| Crystal | Symmetry | Case | Theory | Density of states within about 0.4 eV of the Fermi level [states/eV per atom] |
|---|---|---|---|---|
| ordered Ba0.25Sr0.75InP | I4mm | - | r2SCAN | 0.245 |
| TaNbCo | P4/nbm | superlattice with a 2 + 2 repeat | r2SCAN+rVV10 | 0.898 |
| L12 NbCo3 | Pm-3m | - | r2SCAN | 0.849 |
| YCu3P2 | P-3m1 | - | LDA | 0.112 |